Calculated properties

crystal & space group & lab value & theory & result \\
\hline
yellow-phase CsPbI3 & - & CsPbI3 (phase not stated): refractive index 2.46 (at 435 nm) & r2SCAN+rVV10 shifted to the HSE06 gap & zero-frequency electronic refractive index 2.20; ε∞ 4.82; 589 nm refractive index 2.33; Δn(λ → ∞) 0.057; refractive-index anisotropy at 589 nm 0.075; Abbe value 12 \\
Li7SbO6 & R3 & - & r2SCAN shifted to the HSE06 gap & zero-frequency electronic refractive index 1.70; ε∞ 2.89; 589 nm refractive index 1.72; Δn(λ → ∞) 0.018; refractive-index anisotropy at 589 nm 0.020; Abbe value 50 \\
trigonal Rb3Ac(AsO4)2 & P-3m1, No. 164 & - & r2SCAN shifted to the HSE06 gap & zero-frequency electronic refractive index 1.66; ε∞ 2.75; 589 nm refractive index 1.68; Δn(λ → ∞) 0.022; refractive-index anisotropy at 589 nm 0.023; Abbe value 54 \\
tetragonal CsAgMnSe2 & I-4m2, No. 119 & - & r2SCAN+rVV10 shifted to the HSE06 gap & zero-frequency electronic refractive index 2.38; ε∞ 5.67; 589 nm refractive index 2.58; Δn(λ → ∞) 0.100; refractive-index anisotropy at 589 nm 0.148; direct-transition absorption onset at α = 1 × 10⁴ cm⁻¹ 2.54 eV \\
triclinic UH12C8O6 & P-1, No. 2 & - & r2SCAN+rVV10 shifted to the HSE06 gap & zero-frequency electronic refractive index 1.70; ε∞ 2.89; 589 nm refractive index 1.72; Δn(λ → ∞) 0.051; refractive-index anisotropy at 589 nm 0.056; Abbe value 45 \\
monoclinic CsRbAgP & P21/m, No. 11 & - & r2SCAN+rVV10 shifted to the HSE06 gap & zero-frequency electronic refractive index 2.52; ε∞ 6.34; 589 nm refractive index 3.09; Δn(λ → ∞) 0.331; refractive-index anisotropy at 589 nm 0.994; direct-transition absorption onset at α = 1 × 10⁴ cm⁻¹ 1.87 eV \\
cubic RbSrCoH6 & F-43m, No. 216 & - & r2SCAN shifted to the HSE06 gap & zero-frequency electronic refractive index 1.77; ε∞ 3.15; 589 nm refractive index 1.81; Abbe value 35; direct-transition absorption onset at α = 1 × 10⁴ cm⁻¹ 4.66 eV; theoretical absorption threshold measured from the band-gap energy 0.34 eV \\
triclinic MgCoCl4·8H2O & P-1, No. 2 & - & r2SCAN+U+rVV10 shifted to the HSE06 gap & zero-frequency electronic refractive index 1.59; ε∞ 2.53; 589 nm refractive index 1.61; Δn(λ → ∞) 0.051; refractive-index anisotropy at 589 nm 0.053; Abbe value 54 \\
trigonal LaScMoO6 & P312, No. 149 & - & r2SCAN shifted to the HSE06 gap & zero-frequency electronic refractive index 2.18; ε∞ 4.77; 589 nm refractive index 2.27; Δn(λ → ∞) 0.057; refractive-index anisotropy at 589 nm 0.061; Abbe value 18 \\
monoclinic TlCuCdS2 & P2/c, No. 13 & - & r2SCAN+rVV10 shifted to the HSE06 gap & zero-frequency electronic refractive index 2.62; ε∞ 6.85; 589 nm refractive index 2.89; Δn(λ → ∞) 0.196; refractive-index anisotropy at 589 nm 0.314; direct-transition absorption onset at α = 1 × 10⁴ cm⁻¹ 2.60 eV \\
trigonal TbInSnCl6 & P312, No. 149 & - & r2SCAN+rVV10 shifted to the HSE06 gap & zero-frequency electronic refractive index 1.95; ε∞ 3.80; 589 nm refractive index 2.02; Δn(λ → ∞) 0.052; refractive-index anisotropy at 589 nm 0.058; Abbe value 17 \\
triclinic C6H6CdN10O2S & P-1, No. 2 & - & r2SCAN+rVV10 shifted to the HSE06 gap & zero-frequency electronic refractive index 1.76; ε∞ 3.10; 589 nm refractive index 1.80; Δn(λ → ∞) 0.298; refractive-index anisotropy at 589 nm 0.328; Abbe value 28 \\
cubic Mn4P6N12S & I-43m, No. 217 & - & r2SCAN shifted to the HSE06 gap & zero-frequency electronic refractive index 1.98; ε∞ 3.92; 589 nm refractive index 2.01; Abbe value 42; direct-transition absorption onset at α = 1 × 10⁴ cm⁻¹ 5.22 eV; theoretical absorption threshold measured from the band-gap energy 0.19 eV \\
SrAg2TeSe & P3m1 & - & r2SCAN+rVV10 shifted to the HSE06 gap & zero-frequency electronic refractive index 2.70; ε∞ 7.29; 589 nm refractive index 2.90; Δn(λ → ∞) 0.044; refractive-index anisotropy at 589 nm 0.045; direct-transition absorption onset at α = 1 × 10⁴ cm⁻¹ 1.32 eV \\
CaFe2O4 & I41/amd & - & r2SCAN+U shifted to the HSE06 gap & zero-frequency electronic refractive index 2.07; ε∞ 4.30; 589 nm refractive index 2.16; Δn(λ → ∞) 0.005; refractive-index anisotropy at 589 nm 0.004; Abbe value 15 \\
monoclinic SrAl2O4 & P21, No. 4 & refractive index 1.649 (at 589 nm, least principal value) & r2SCAN shifted to the HSE06 gap & zero-frequency electronic refractive index 1.63; ε∞ 2.65; 589 nm refractive index 1.64; Δn(λ → ∞) 0.010; refractive-index anisotropy at 589 nm 0.009; Abbe value 61 \\